According to RPBE//rev-vdW-DF2, CH3 coadsorbed with acac on Ru(0001) (acac preadsorbed at 2.5 nm⁻²) (1.59 nm² cell, acac: acetylacetonate) (remark: the same calculation in rev-vdW-DF2 missed its lab check on clean surfaces; the clean surface's cell may differ in width) has an E_ads − E_ads(clean surface), positive if weaker of 0.57 eV.

According to RPBE//rev-vdW-DF2, NH2/Mo(110) with 2.3 EtCp nm⁻² preadsorbed (1.75 nm² cell) (remark: the same calculation in rev-vdW-DF2 missed its lab check on clean surfaces; the clean surface's cell may differ in width) has an E_ads − E_ads(clean surface), positive if weaker of 0.69 eV.

According to rev-vdW-DF2, Ir(acac)(CO)2 adsorbed on Ir(111) precovered with 3.7 NH per nm² (1.61 nm² cell, acac: acetylacetonate) (remark: this method missed its lab check on clean surfaces; the layer has a lower arrangement that the search missed; the search may have missed a lower arrangement of the layer) has an E_ads − E_ads(clean surface), positive if weaker of 0.36 eV.